Calculated properties

| compound | space group | case | theory | remark | surface energy [J/m²] |
|---|---|---|---|---|---|
| BeSiP2 | Pca21 | (010) surface | r²SCAN | - | 1.1 |
| FeB4 | P42/nmc | (001) surface, no spin | r²SCAN | - | 2.1 |
| (001)-oriented PbAl6P6Te2S24 surface | P1 | - | r²SCAN+rVV10 | - | 0.1 |
| (010)-oriented KAuS surface | Ccc2 | - | r²SCAN | - | 0.3 |
| (0001)-oriented Li3BO surface | R-3m | - | r²SCAN | - | 0.4 |
| (110)-oriented CuBe2AlTe4 surface | I-4 | - | r²SCAN | may be polar | 0.5 |
| CdZnSn2As4 | I-4 | (103) surface | r²SCAN+rVV10 | - | 0.8 |
| KAcS2 | P4/mmm | (001) surface | r²SCAN+rVV10 | - | 0.4 |
| (112)-oriented WMo2Sb4AsTe2 surface | I4/mmm | - | r²SCAN+rVV10 | - | 1.3 |
| AgCl2 | I41/amd | (114) surface | r²SCAN+rVV10 | - | 0.3 |
| (100)-oriented inverse perovskite Sc3AlN surface | - | - | r²SCAN | - | 1.5 |
| (103)-oriented BaGa2Al2 surface | I4/mmm | - | r²SCAN | - | 0.8 |
| (110)-oriented La3CdRh4O14 surface | C2 | - | r²SCAN | - | 1.0 |
| (111)-oriented PtBeGe surface | F-43m | - | r²SCAN | - | 0.8 |
| Cu2Ta4O11 | C2/c | (111) surface | r²SCAN+U | - | 1.2 |
| K6Mg3As4S12 | I-43d | (211) surface | r²SCAN | perhaps lowered by a distortion | 0.2 |
| Ga4ON3 | P-43m | (110) surface | r²SCAN | - | 0.6 |
| (010)-oriented BaCaN4 surface | C2/m | - | LDA | - | 0.7 |
| (110)-oriented Au2InGaTe4 surface | Pccm | - | r²SCAN | - | 0.3 |
| (11-20)-oriented CsBiO3 surface | P63/mmc | - | r²SCAN+rVV10 | - | 0.3 |
| (010)-oriented Cu2Mg2Hg3CdGa2Te10 surface | C2 | - | r²SCAN+rVV10 | - | 0.5 |
| (10-12)-oriented PmCu2BS4 surface | P3121 | - | r²SCAN | - | 0.6 |
| (100)-oriented CsIn2SbAs surface | Pnma | - | r²SCAN+rVV10 | - | 0.4 |
| (100)-oriented Pd2Ga2O7 surface | P2/m | - | r²SCAN | - | 1.2 |